Simulation summary

When Ti on Ga's site with added H near the interface of amorphous Al2O3 on β-Ga2O3(-201) (2.3 Å into the β-Ga2O3 from interface 1) is calculated with hybrid DFT (HSE06) (remark: one site in one model; shallow levels aren't counted; its depth differs with its charge), the stable charge with the Fermi level at the VBM of β-Ga2O3 is 2 e and the stable charge with the Fermi level at the CBM of β-Ga2O3 is 1 e.